First-principles data

Sn5PbO8 [P-1]
functional: DFT (r2SCAN)
mean electronic relative permittivity: 6.348
long-wavelength refractive index (mean over directions): 2.520

Cu3VSe3Te [R3m]
functional: DFT-PBEsol
remark: doubtful
mean electronic relative permittivity: 9.763
mean lattice thermal conductivity at 300 K: 6.562 W/(m K)
lattice thermal conductivity across the c axis at 300 K: 6.457 W/(m K)
lattice thermal conductivity along the c axis at 300 K: 6.771 W/(m K)
mean lattice thermal conductivity at 300 K with a single isotope of each element: 6.708 W/(m K)
long-wavelength refractive index (mean over directions): 3.124

CsRb2NbSe3Te [Cm]
functional: DFT (r2SCAN)
mean electronic relative permittivity: 3.962
long-wavelength refractive index (mean over directions): 1.990

ordered RbIBr0.5Cl0.5 [Cm], superlattice with 1/1 periodicity
functional: DFT (r2SCAN)
mean electronic relative permittivity: 3.149
long-wavelength refractive index (mean over directions): 1.775

Cu2CdSiS4 [Pmn21], +1.5% axial strain in the [010] direction
functional: DFT-PBEsol
remark: doubtful
mean electronic relative permittivity: 7.817
long-wavelength refractive index (mean over directions): 2.796

BeO [F-43m]
functional: DFT (LDA)
mean electronic relative permittivity: 3.109
long-wavelength refractive index (mean over directions): 1.763
birefringence (extraordinary less ordinary index): 0.000
experiment: BeO (P63mc): electronic permittivity = 2.93 (infrared Lorentz oscillator parameter); BeO (bromellite, P63mc): size of the birefringence = 0.015 (at 589 nm); BeO (hexagonal, P63mc): refractive index = 1.72 (at 589 nm)

RbLi2YCl6 [R-3]
functional: BLYP
mean electronic relative permittivity: 2.488
long-wavelength refractive index (mean over directions): 1.577
birefringence (extraordinary less ordinary index): -0.093

Na3GaI4 [I4/mmm]
functional: DFT (r2SCAN)
mean electronic relative permittivity: 4.267
long-wavelength refractive index (mean over directions): 2.066
birefringence (extraordinary less ordinary index): -0.143

Be4Si3CN8 [C2], -3.6% axial strain in the [001] direction
functional: AM05
mean electronic relative permittivity: 4.555
long-wavelength refractive index (mean over directions): 2.134

SrO2 [Cmcm], +1.5% axial strain in the [001] direction
functional: DFT (LDA)
mean electronic relative permittivity: 2.882
long-wavelength refractive index (mean over directions): 1.698

Ca2SF2 [I4/mmm]
functional: r2SCAN+D4
mean electronic relative permittivity: 3.613
long-wavelength refractive index (mean over directions): 1.901
birefringence (extraordinary less ordinary index): -0.156

Ca4BiTe2I [I4/mmm]
functional: DFT-PBEsol
remark: doubtful
mean electronic relative permittivity: 7.991
long-wavelength refractive index (mean over directions): 2.827

Sr2Sn [Fm-3m]
functional: HLE16
remark: doubtful
mean electronic relative permittivity: 8.793
long-wavelength refractive index (mean over directions): 2.965

ordered CuAlS0.5Se1.5 [C2]
functional: DFT-PBEsol
remark: doubtful
mean electronic relative permittivity: 7.958
long-wavelength refractive index (mean over directions): 2.821

TlAsF4 [C2]
functional: DFT-PBEsol
mean electronic relative permittivity: 2.732
long-wavelength refractive index (mean over directions): 1.653

ordered In0.25Al0.75Sb [I-42m], +1% (100) biaxial strain
functional: DFT-PBEsol
remark: doubtful
mean electronic relative permittivity: 13.22
long-wavelength refractive index (mean over directions): 3.635

3R-LaCuO2
functional: DFT (LDA)
mean electronic relative permittivity: 4.816
long-wavelength refractive index (mean over directions): 2.195
birefringence (extraordinary less ordinary index): -0.091

SrCaTe6 [P-4]
functional: DFT-PBEsol
remark: doubtful
mean electronic relative permittivity: 21.25
long-wavelength refractive index (mean over directions): 4.610

BaBiO2Br [I4mm]
functional: DFT (LDA)
mean electronic relative permittivity: 5.112
long-wavelength refractive index (mean over directions): 2.261
birefringence (extraordinary less ordinary index): -0.250

zinc-blende ZnSe, 1 GPa
functional: HLE16
mean electronic relative permittivity: 5.118
long-wavelength refractive index (mean over directions): 2.262
birefringence (extraordinary less ordinary index): 0.000
experiment: ZnSe (F-43m) at ambient pressure: refractive index = 2.41 (mid-infrared); ZnSe (zincblende, F-43m) at ambient pressure: electronic permittivity = 6.2 (300 K)

ordered Mg0.25Cd0.25Zn0.5Se0.75S0.25 [Cm]
functional: DFT-PBEsol
mean electronic relative permittivity: 6.421
long-wavelength refractive index (mean over directions): 2.534

LiTaIrAl [F-43m]
functional: PBEsol+D3(BJ)-ATM
remark: doubtful
mean electronic relative permittivity: 20.87
long-wavelength refractive index (mean over directions): 4.568

MgTiSe3 [R-3]
functional: DFT-PBEsol
remark: doubtful
mean electronic relative permittivity: 18.28
long-wavelength refractive index (mean over directions): 4.275

Fr4Au4Se3S [Imm2], at 4.5 GPa
functional: DFT-PBEsol
mean electronic relative permittivity: 6.077
long-wavelength refractive index (mean over directions): 2.465